Al2TaSbO8 (Cm)
functional: r²SCAN+rVV10
remark: doubtful: it includes the strain energy of another functional's geometry
ΔH$_{f}$: -2.74 eV per atom

Ba$_{3}$Fe$_{4}$As$_{4}$ (Pmmm, No. 47)
functional: GGA-PBE
ΔH$_{f}$: -0.31 eV per atom

SnC$_{6}$ (P6/mmm, No. 191)
functional: GGA-PBE
ΔH$_{f}$: 0.15 eV per atom

IrRuGeSi (Pmn21)
functional: GGA-PBEsol
ΔH$_{f}$: -0.50 eV per atom

Ti$_{8}$Al$_{2}$C$_{3}$N$_{3}$ (P$\bar{3}$m1, No. 164)
functional: GGA-PBE
ΔH$_{f}$: -1.14 eV per atom

gamma-Ta$_{5}$Si$_{3}$
functional: r²SCAN
remark: doubtful: it includes the strain energy of another functional's geometry
ΔH$_{f}$: -0.54 eV per atom
lab value: Ta5Si3 (I4/mcm): formation enthalpy -76 kcal/mol (298 K)

SnGeSb4Te8, sheet
functional: GGA-PBE
ΔH$_{f}$: -0.13 eV per atom

NaAg2SbS4 (I-42m)
functional: WC
ΔH$_{f}$: -0.33 eV per atom

CaLa$_{3}$In$_{4}$ (I4mm, No. 107)
functional: GGA-PBE
ΔH$_{f}$: -0.51 eV per atom

GaAl$_{2}$AsSb$_{2}$ (P3m1, No. 156)
functional: r²SCAN
ΔH$_{f}$: -0.34 eV per atom

Ru$_{2}$Cu$_{3}$Al$_{3}$ (P$\bar{6}$m2, No. 187)
functional: SevenNet-l3i5 (machine-learned potential)
ΔH$_{f}$: -0.16 eV per atom

ordered Hf$_{0.25}$Zr$_{0.25}$Ti$_{0.5}$O$_{2}$ (Cm, No. 8)
functional: MACE-MPA-0 (machine-learned potential)
ΔH$_{f}$: -3.39 eV per atom

PtNiAl (P3m1, No. 156)
functional: GGA-PBE
ΔH$_{f}$: -0.43 eV per atom

HfZrO$_{3}$Te (Pmm2, No. 25)
functional: GGA-PBEsol
ΔH$_{f}$: -2.73 eV per atom

PbSrTi2O6 (Amm2)
functional: GGA-PBE
ΔH$_{f}$: -2.72 eV per atom

Cu$_{4}$HfS$_{4}$ (I$\bar{4}$2m, No. 121)
functional: PET-OMAD-S (machine-learned potential)
ΔH$_{f}$: -0.63 eV per atom